| Compound | Space group | Method | E_f [eV per atom] | expt. |
|---|---|---|---|---|
| YAlGe | Pnma | r2SCAN | -0.65 | - |
| RbTl2SbF6 | P1 | r2SCAN+rVV10 | -2.39 | - |
| K2CoPdF6 | I4/m | HSE06 | -2.37 | - |
| Na2AcCmPo4 | I-4m2 | r2SCAN | -1.30 | - |
| RbCoO3 | P63/mmc | r2SCAN | -1.19 | - |
| Bi4Te2O9Br2 | P4mm | r2SCAN+rVV10 | -1.26 | - |
| Cs3ScF6 | Fm-3m | PBE | -3.27 | - |
| Mn5O4F2 | P-4m2 | r2SCAN+U | -2.17 | - |
| VBr3 | Fddd | r2SCAN+U+rVV10 | -1.05 | VBr3 (R-3): formation enthalpy -446 kJ/mol, or -1.156 eV/atom (298.15 K) |
| NaAlSiS4 | I-4 | r2SCAN | -1.14 | - |
| Rb2TaNbSe6 | Cm | r2SCAN+rVV10 | -1.13 | - |
| CaMoO3 | R-3c | r2SCAN | -2.59 | CaMoO3 (Pnma): formation enthalpy -296 kcal/mol (298 K) |